When Al occupying Si sites at the coincidence-lattice interface of tetragonal MoSi₂(110) against Ta-terminated TaN(0001) (WC structure) (optimal segregation site, A = 0.71 nm² per solute, coincidence lattice of 4:9 surface meshes, azimuthal rotation 0.1°, TaN strained by 2.8% and 2.5%) is calculated with r²SCAN (remark: an idealized interface, with no sites tried inside the TaN), the shortest Al-Si distance from the solute is 2.55 Å, the shortest Al-Mo distance from the solute is 2.63 Å, the shortest Al-Ta distance from the solute is 2.72 Å, the Bader charge of the Al solute is 1.78 e and the Voronoi volume of the Al solute is 14.7 Å³.